## hydroxylated m-HfO2(-111) with 2.3 terminal and 2.3 bridging OH groups per nm², reaction O-H* + HfCl4 → O-HfCl3* + HCl (first ligand exchange), 1.31 nm² slab cell
rev-vdW-DF2//r2SCAN+rVV10 results
remark: r2SCAN+rVV10 missed its lab check on barriers; a lower path may exist
transition-state energy (relative to the separated reactants): -1.44 eV
reverse barrier (from an intermediate): 1.08 eV

## clean tungsten (110) surface, reaction MoCl5 → MoCl4* + Cl* at a full inhibitor layer of pentanenitrile (bound by BuCN → C5H8N* + ½ H2; 2.7 per nm²), less one molecule per cell,, lateral cell area: 1.48 nm²
rev-vdW-DF2//r2SCAN+rVV10 results
remark: not checked against measurements; from a constrained structure, not a true saddle
transition-state energy (relative to the separated reactants): -4.56 eV
shift of the transition-state energy by the inhibitor (inhibited less uninhibited surface, each at its best site): 1.58 eV

## amorphous SiO2 with 4.1 OH per nm², reaction O-H* + MoCl5 → O-MoCl4* + HCl at a full inhibitor layer of (3-aminopropyl)triethoxysilane (bound by APTES + H* → SiC7H18NO2* + C2H6O; 1.4 per nm²), less one molecule per cell,, 1.45 nm² cell
rev-vdW-DF2//r2SCAN+rVV10 results
remark: not checked against measurements; an unconfirmed saddle; one patch of a glass that a learned potential made; the slab has a lower form
transition-state energy (relative to the separated reactants): -0.23 eV
activation barrier (from the adsorbed state): 1.03 eV
shift of the transition-state energy by the inhibitor (inhibited less uninhibited surface, each at its best site): 0.08 eV

## clean molybdenum (110) surface, reaction Mo(CO)6 → Mo(CO)5* + CO*, lateral cell area: 1.12 nm²
RPBE//r2SCAN+rVV10 results
remark: r2SCAN+rVV10 missed its lab check on barriers; a higher saddle may lie on the way
transition-state energy (relative to the separated reactants): -1.96 eV

## amorphous Ta2O5 with 4.7 OH per nm², reaction [C2H5O]* + Hf(NMe2)4 → NMe2* + [C2H5O]Hf(NMe2)3 (Hf(NMe2)4 = tetrakis(dimethylamido)hafnium) at a full inhibitor layer of ethanol (bound by EtOH + OH* → C2H5O* + H2O; 4.7 per nm²), 1.27 nm² cell
rev-vdW-DF2//r2SCAN+rVV10 results
remark: not checked against measurements; from a constrained structure, not a true saddle; one patch of a glass that a learned potential made; the products lie above the transition state; the slab has a lower form
transition-state energy (relative to the separated reactants): -0.15 eV

## bare TiN(100), reaction MoCl5 → MoCl4* + Cl* at a full inhibitor layer of trichloro(propyl)silane (bound by Si(nPr)Cl3 → SiC3H7Cl2* + Cl*; 1.7 per nm²), less one molecule per cell,, 1.78 nm² cell
rev-vdW-DF2//r2SCAN+rVV10 results
remark: not checked against measurements; an unconfirmed saddle; its electronic state is in doubt
transition-state energy (relative to the separated reactants): -4.11 eV
activation barrier (from the adsorbed state): 0.92 eV
shift of the transition-state energy by the inhibitor (inhibited less uninhibited surface, each at its best site): 0.71 eV

## amorphous Al2O3 surface bearing 7.2 OH groups per nm², reaction SiH4 → SiH3* + H*, lateral cell area: 1.11 nm²
r2SCAN+rVV10 results
remark: this method missed its lab check on barriers; one patch of a glass that a learned potential made; the slab has a lower form
transition-state energy (relative to the separated reactants): 0.50 eV

## clean ruthenium (0001) surface, reaction [C5H9O2]* + HfCp(NMe2)3 → NMe2* + [C5H9O2]Hf(C5H5)(NMe2)2* (HfCp(NMe2)3 = (cyclopentadienyl)tris(dimethylamido)hafnium) at a full inhibitor layer of pivalic acid (bound by tBuCOOH → C5H9O2* + ½ H2; 3.8 per nm²), lateral cell area: 1.57 nm²
optB88-vdW//r2SCAN+rVV10 results
remark: not checked against measurements; from a constrained structure, not a true saddle; its electronic state is in doubt
transition-state energy (relative to the separated reactants): 3.72 eV
activation barrier (from the adsorbed state): 4.55 eV

## a-Al2SiO5, reaction Al-O + HF → Al-F + H-O of one molecule with one Al-O bond, one site selected for low TS energy, d(Al–O) = 1.72 Å, ∠Al–O–Si = 121°, attacked Al with 4 O neighbors, leaving O with 1 Si and 1 Al
PBE0-D3(BJ) on r2SCAN+rVV10 geometries results
remark: barely checked against measurements; a learned potential made the glass; probably about 0.2 eV too low, to judge by coupled cluster on molecules; the search is unsure in glasses with a metal; the attacked bond doesn't fully break
transition-state energy (relative to the free gas and the empty glass): -0.41 eV

## bare Cu(111), reaction Ru(dmbd)(CO)3 → Ru(dmbd)(CO)2* + CO* (Ru(dmbd)(CO)3 = tricarbonyl(2,3-dimethylbutadiene)ruthenium) at a full inhibitor layer of butanethiol (bound by BuSH → C4H9S* + ½ H2; 6.1 per nm²), 1.48 nm² cell
optB88-vdW//r2SCAN+rVV10 results
remark: not checked against measurements; a surface atom is drawn up, over an unknown barrier; from a constrained structure, not a true saddle
transition-state energy (relative to the separated reactants): 3.77 eV
activation barrier (from the adsorbed state): 4.35 eV

## amorphous TiO2 surface bearing 4.1 OH groups per nm², reaction O-H* + Ru(PhEt)(Et-chd) → O-Ru(PhEt)(Et-chd·H)* (Ru(PhEt)(Et-chd) = (1-ethyl-1,4-cyclohexadiene)(ethylbenzene)ruthenium), lateral cell area: 1.46 nm²
optB88-vdW//r2SCAN+rVV10 results
remark: r2SCAN+rVV10 missed its lab check on barriers; a higher saddle may lie on the way; a lower path may exist; one patch of a glass that a learned potential made; the saddle covers only part of the step
transition-state energy (relative to the separated reactants): -0.96 eV

## amorphous Si3N4, surface groups: 4.3 NH2/nm² + 4.3 NH/nm², reaction Ru(tmm)(CO)3 → Ru(tmm)(CO)2* + CO (Ru(tmm)(CO)3 = tricarbonyl(trimethylenemethane)ruthenium) at a full inhibitor layer of HCOOH (bound by HCOOH + NH2* → CHO2* + NH3; 4.3 per nm²), less one molecule per cell,, lateral cell area: 1.16 nm²
rev-vdW-DF2//r2SCAN+rVV10 results
remark: not checked against measurements; an unconfirmed saddle; its edge-sharing tetrahedra may be unusually reactive; one patch of a glass that a learned potential made; the slab has a lower form
transition-state energy (relative to the separated reactants): 1.11 eV
activation barrier (from the adsorbed state): 1.64 eV
shift of the transition-state energy by the inhibitor (inhibited less uninhibited surface, each at its best site): 0.12 eV

## BPSG with an atomic ratio B:P:Si = 3:2:14 (modeled as Si28B6P4O75), reaction Si-O + HF → Si-F + H-O of one molecule with one Si-O bond, one bond chosen as representative, 1.61 Å long, coordination 4 O at the attacked Si and 2 Si at the leaving O, angle at that O 150°
r2SCAN+rVV10 results
remark: barely checked against measurements; the glass is a bond-switching model; probably about 0.2 eV too low, to judge by coupled cluster on molecules
transition-state energy (relative to the free gas and the empty glass): 0.97 eV
activation barrier (from the molecule's lowest state beside the bond): 1.42 eV